| Crystal | Space group | System | Functional | Remark | Result |
|---|---|---|---|---|---|
| platinum (111) surface with adsorbed C<sub>2</sub>H<sub>5</sub> | - | 1.29 nm² cell | RPBE//rev-vdW-DF2 | a forced packing, past saturation | mean formation energy per adsorbate (10.1 per nm², against CH4(g) and H2(g)) 3.30 eV |
| clean Co(0001) | - | MoO2Cl2 adsorbed on a full inhibitor layer of acetylacetone (enol) (bound by Hacac → C5H7O2* + ½ H2; 2.7 per nm²), 1.47 nm² cell, gas at 10 Pa | transition-state theory on optB88-vdW//r²SCAN+rVV10 | not checked against measurements; the adsorbed precursor is ionized, so this holds only at about one per cell; with estimated vibrations | log10 of the equilibrium fractional coverage by the intact molecule, ignoring reactions (400 °C) -8.8 |
| bulk NiCl<sub>2</sub> crystal | R-3m | etch reaction NiCl2(s) + TMEDA(g) → NiCl2(TMEDA)(g) (TMEDA = tetramethylethylenediamine) | ωB97M-V//r²SCAN+rVV10 | only r2SCAN+rVV10 has a lab check's verdict | overall reaction energy per atom removed 0.12 eV |
| clean W(110) | - | reaction [C4H3N]H* + MoCl5 → [C4H3N]MoCl4* + HCl at a full inhibitor layer of pyrrole (bound by pyrrole → C4H4N* + ½ H2; 4.7 per nm²), 1.48 nm² cell, gas at 10 Pa | transition-state theory on r²SCAN+rVV10 | not checked against measurements; each molecule is taken to wait as the bound ion; the separated products may be too high; with estimated vibrations | Arrhenius activation energy of desorption of the gaseous product (400 °C) 0.58 eV; log10 of the prefactor of desorption of the gaseous product in s⁻¹ (400 °C) 16.1; log10 of the rate constant of desorption of the gaseous product in s⁻¹ (400 °C) 11.7 |